## orthorhombic titanium monosilicide (space group Pnma), Ag in solid solution, Δμ_i ≤ 0 and vacancy E_f ≥ 0 as the only bounds on the rich limits, no limits from other compounds
r2SCAN results
remark: this method missed its lab check; this route is in doubt
equilibrium activation energy Q for diffusion via Si vacancies in the Ti-rich limit, measured from its lowest-energy site: 4.22 eV
equilibrium activation energy for diffusion by the Si vacancy mechanism, relative to its most stable site (Si-rich limit): 6.42 eV